PBEsol ΔSCF on r²SCAN+rVV10 geometries predicts that a surface Hf atom (bonded to 6 O, and to Cl of the adsorbate; 1.3 Å below the adsorbate-free surface's top heavy atom; one of 4 alike) beside reacted GeCl4 (split into Cl3Ge (on Hf and O) and Cl (on Hf)) on bare monoclinic HfO2(-111) (coverage 0.76 per nm²) (remark: its lab check passed, but had no case like this; its calibration, in a metal, may not carry over; other products may be lower; less sure for a transition metal in a compound) has a Hf 4f7/2 core ionization energy (relative to the vacuum level of the surface with no adsorbate, calibrated using one experimental peak) of 21.34 eV.
HSE06 ΔSCF on r²SCAN+rVV10 geometries gives a Hf atom (bonded to 4 I, and to 2 O of the surface) of intact adsorbed HfI4 on ZrO2(-111) (monoclinic, clean surface) (adsorbate coverage of 0.75 per nm²) (remark: its lab check passed, but had no case like this; its calibration, in a metal, may not carry over; less sure for a transition metal in a compound) a Hf 4f7/2 core ionization energy (relative to the vacuum level of the surface with no adsorbate, calibrated using one experimental peak) of 21.71 eV.